First-principles data

The reaction [C6H17N2Si]* + Ru(tmm)(CO)3 → [C6H17N2Si]Ru(tmm)(CO)2* + CO (Ru(tmm)(CO)3 = tricarbonyl(trimethylenemethane)ruthenium) at a full inhibitor layer of bis(dimethylamino)dimethylsilane (bound by SiMe2(NMe2)2 → SiC6H17N2* + ½ H2; 1.9 per nm²) on bare Ru(0001) (1.57 nm² cell) was studied in rev-vdW-DF2//r2SCAN+rVV10 (remark: not checked against measurements), where its energy of the adsorbed products relative to the separated reactants equals 0.95 eV and its ΔE, separated reactants → separated products equals 0.97 eV. Within r2SCAN+rVV10//rev-vdW-DF2, the reaction HCOOH* → CHOH* + O* on Mo(321) (remark: not checked against measurements) is found to have a ΔE_rxn (species adsorbed separately) of -1.12 eV.